First-principles data

According to r²SCAN, LaNiAl (P-62m) has an enthalpy of formation of -0.49 eV atom⁻¹.
At the r2SCAN+rVV10 level, KLu2PS2 (R-3m) shows an enthalpy of formation of -2.00 eV atom⁻¹.
According to r2SCAN+rVV10, the K-Cd-Bi compound K2Cd3Bi4 (Cmce) has an enthalpy of formation of -0.20 eV atom⁻¹.
According to r2SCAN+rVV10, LaIrI (lanthanum iridium iodide) (P63/mmc) has an enthalpy of formation of -1.25 eV atom⁻¹.
At the r2SCAN+U level, RbVO2 (rubidium vanadium oxide) (P212121) shows an enthalpy of formation of -2.14 eV atom⁻¹.
According to r2SCAN+rVV10, Na2PtGe (sodium platinum germanide) (P63/mmc) has an enthalpy of formation of -0.37 eV atom⁻¹.
According to r2SCAN+rVV10, Na3Al5P6 (sodium aluminum phosphide) (P31m) has an enthalpy of formation of -0.68 eV atom⁻¹.
According to r²SCAN, SrTa2V2O11 (Cm) has an enthalpy of formation of -2.97 eV atom⁻¹.
According to r2SCAN+rVV10, Na2Si5B50O18 (P1) has an enthalpy of formation of -1.16 eV atom⁻¹.
At the GGA-PBE level, CaO6Pb2Te (P21/c) shows an enthalpy of formation of -1.53 eV atom⁻¹.
According to r²SCAN, HgZn2FeS4 (mercury zinc iron sulfide) (P-4m2) has an enthalpy of formation of -0.64 eV atom⁻¹.
At the r2SCAN+rVV10 level, FeO(OH)·2H2O (P21) shows an enthalpy of formation of -1.16 eV atom⁻¹.